Simulation summary

* Cu$_4$Ag$_2$GaSn (Amm2): r2SCAN meta-GGA cell volume per atom 14.8 Å^3/atom
* Cd2AlCr3S8 (R-3m): PET-OMat-S (machine-learned potential) cell volume per atom 19.7 Å^3/atom
* Sn2GeSiO8 (P2/m): GGA-PBEsol cell volume per atom 10.4 Å^3/atom
* Sc$_3$AlInN$_5$ (Cm): GGA-PBEsol cell volume per atom 10.9 Å^3/atom